DFT results

4H-SiC [P6_3mc, No. 186], substitutional As impurity at the Si site adjacent to a substitutional Ga impurity at the Si site, in its lowest form at each charge
functional: HSE06
remark: not checked against measurements
defect relaxation volume for q = 0: 6.2 Å3
slope of the defect formation energy versus biaxial strain in the (001) plane (tensile positive) for charge state 0: -160 meV/%
minimum ∂E_form/∂ε over orientations, uniaxial tension along [100] with lateral relaxation, charge state 0: -65 meV/%
dE_f/dε for uniaxial stress ∥ [100] (ε > 0 in tension, q = 0, max. over orientations): -63 meV/%